Calculated properties

With r2SCAN+rVV10, we obtain for the band of the O-H stretch of hydrogen-bonded OH bonded to two Al (one mode per cell) at the reacting site after the step O-H* + SiH3(NSi2H6) → O-SiH3* + disilazane on α-Al2O3(0001) (hydroxylated, bridging OH: 15.3 nm⁻²) (lateral cell size 1.4 nm²) (remark: such values missed their lab check in r2SCAN+rVV10; the product may have lower forms; rough for a hydrogen-bonded group) an anharmonic frequency (Morse estimate) of 3573 cm-1.

Calculations on a neutral Sb atom on Si's site in clean Si(001)-2×1, with its top layer of As (2.36 nm² cell) with HSE06-D3(BJ)//r2SCAN+rVV10 (remark: r2SCAN+rVV10 missed its lab check; its electronic state is in doubt) yield a second-layer (first subsurface layer) segregation energy, referenced to the ninth layer, negative if favourable of -0.28 eV, an E_seg(9→3), inter-row site, negative = favourable of -0.10 eV, an E_seg(9→4), inter-row site, negative = favourable of -0.07 eV, a ΔE(9→4) under a dimer row, negative when favorable of 0.16 eV and a layer-9-to-layer-6 segregation energy, negative values favour segregation of 0.00 eV.